Computed values

* ScHf₆Sn₂N₆(0001) surface [P-3m1, no. 164]: r2SCAN γ_surf 0.41 J m-2
* MoSb2S [P21/m], (001) surface: r2SCAN γ_surf 0.39 J m-2
* GaTaN₂(0001) surface [R3m, no. 160]: r2SCAN (remark: may be polar) γ_surf 0.97 J m-2
* Be₄GeN₄(001) surface [P4₂/nmc, no. 137]: r2SCAN γ_surf 1.79 J m-2
* CaPbMgTe₃(131) surface [C2/m, no. 12]: r2SCAN γ_surf 0.25 J m-2
* Zn15Sn(CN2)16 [C2], (021) surface: r2SCAN γ_surf 0.34 J m-2
* Tl₂Ge₂O₇(331) surface [Fd-3m, no. 227]: r2SCAN (remark: may be polar) γ_surf 1.23 J m-2
* ScAl9N10 [P3m1], (11-22) surface: r2SCAN (remark: may be polar) γ_surf 2.61 J m-2
* K₃La(O₂)₃(100) surface [P2₁3, no. 198]: r2SCAN γ_surf 0.42 J m-2
* ThAl₄C₄(01-11) surface [P-3m1, no. 164]: r2SCAN γ_surf 1.25 J m-2
* Dy₂W₃O₁₂(01-12) surface [R-3c, no. 167]: r2SCAN γ_surf 0.40 J m-2
* Ta₄RhPt₇(131) surface [C2, no. 5]: r2SCAN γ_surf 2.40 J m-2
* Sc₅Zr₂Ta₃Os₁₀(10-1) surface [C2/m, no. 12]: r2SCAN γ_surf 3.01 J m-2
* Th₂CAs(112) surface [I-42d, no. 122]: r2SCAN+rVV10 γ_surf 1.43 J m-2
* Tl₂CuVSe₄(010) surface [Fddd, no. 70]: r2SCAN+rVV10 γ_surf 0.29 J m-2
* CaZrO3 [R3c], (11-20) surface: r2SCAN γ_surf 1.37 J m-2
* Sc₆Ta₂C₇(100) surface [Fm-3m, no. 225]: LDA γ_surf 1.70 J m-2
* Cu₂CdGe₃S₈(01-15) surface [R-3m, no. 166]: r2SCAN (remark: may be polar) γ_surf 0.32 J m-2
* Hf2ZrO [Cc], (010) surface: r2SCAN γ_surf 2.00 J m-2
* NaSrPd₆Si(100) surface [F-43m, no. 216]: r2SCAN γ_surf 1.29 J m-2
* HfZr₂P(110) surface [P4₂/n, no. 86]: r2SCAN γ_surf 1.92 J m-2
* Sr₃P₂O(110) surface [P4/mbm, no. 127]: r2SCAN γ_surf 0.75 J m-2
* SnN2 [Pa-3], (320) surface: r2SCAN+rVV10 γ_surf 2.09 J m-2
* ordered TaAlGe₀.₅Si₀.₅(111) surface [Amm2, no. 38]: r2SCAN γ_surf 1.58 J m-2